Q: What does r2SCAN ΔSCF give for the Sn_{Hf}–F_{i} pair in m-hafnium oxide (charge -3, atom: F with 3 Hf at 2.19 to 2.73 Å, 8 O at 2.33 to 2.82 Å and 1 Sn at 2.52 Å, part of the defect) (remark: such values missed their lab check, which had only other elements)?
A: The F 1s BE shift referenced to the fluorine-on-oxygen defect with charge +1 is -2.56 eV, the initial-state contribution to the F 1s core-level shift relative to substitutional F on the O site in charge state +1 is -2.27 eV and the final-state component of the F 1s CLS (vs. F_O with q = +1) is -0.29 eV.